Calculated properties

oxygen vacancy in amorphous In–Ga–O (In:Ga = 3:1), 180-atom supercell, sample 6, EF at the CBM, referenced to ½O2 by HISS (remark: a learned potential made the glass; not checked against measurements; corrected for the glass's own relaxation) -> E_f + Em (lowest formation energy, long-range migration barrier), q = +2 3.71 eV
gas-phase dissociative ionization e⁻ + Mn(MeCp)(CO)3 → Mn(MeCp)(CO)2 + CO⁺ + 2 e⁻ by PBE0-D3(BJ)//ωB97X-D3(BJ) (remark: the double hybrid and the other functionals disagree; a ground state's spin is unsure) -> thermodynamic threshold (T = 0 K) 16.02 eV
α-cristobalite SiO2(101) with 4.9 single silanols per nm², etch step (*CH2)2(*O)SiF + HCl(g) → (*CH2)2SiClF + *OH (HCl breaking the Si-O back bond; CH2 in place of two of the site's O neighbours), 1.63 nm² cell by r2SCAN+rVV10 (remark: the saddle covers only a later part of the step; the saddle covers only part of the step; charges from the smooth valence density) -> Bader charge of the reacting O atom at the transition state -1.56 e, Bader charge of the reacting Si atom at the transition state 2.97 e, Bader charge of the reacting Cl atom at the transition state -0.73 e, Bader charge of the reacting H atom at the transition state 0.71 e
H solute at the Cu(111)∥BLG coincidence-lattice interface, 0.66 nm² per solute atom, 12:13 coincidence of surface unit cells, 16.1° in-plane rotation, strain in graphene of -1.5% and -1.5% by RPBE+D4 (remark: the same calculation in r2SCAN missed its lab check; an idealized interface, with no sites tried inside the graphene) -> Rice-Wang ΔW_sep per solute, solute retained on the cleaved Cu surface (< 0 embrittling) -0.13 eV
gas-phase dissociative ionization e⁻ + GaMe(SMe) → GaMe + SMe⁺ + 2 e⁻ by r2SCAN-D4//ωB97X-D3(BJ) (remark: not checked against measurements) -> thermodynamic threshold (T = 0 K) 11.07 eV
monoclinic hafnium(IV) oxide, pair made of N at the O position and N at the O position (NO–NO), charge +2, spin 1, on the O site with 3 Hf at a mean 2.08 Å and the O site with 3 Hf at a mean 2.08 Å, about C1 symmetry, nucleus: Hf with 6 O at 2.06 to 2.22 Å and 1 N at 2.26 Å, 2.26 Å from the atom with the most spin by r2SCAN on HSE06 geometries -> spin density integrated over the atom's Voronoi cell 0.033 electrons
C diffusion in bulk hcp Ru by RPBE (remark: the same calculation in r2SCAN missed its lab check) -> total activation energy for diffusion 1.39 eV
amorphous indium gallium zinc oxide with an atomic ratio of In:Ga:Zn = 1:1:2, 90 O atoms, non-defective cell, melt-quench realization 1 by r²SCAN (remark: such values missed their lab check; a learned potential made the glass) -> mean abs(C_Q) of O-17 over all sites 3.51 MHz, ⟨abs(C_Q)⟩ of ¹⁷O over the 40 sites with 3 metal–O bonds each 4.66 MHz, ⟨abs(C_Q)⟩ of ¹⁷O over the 50 sites with 4 metal–O bonds each 2.59 MHz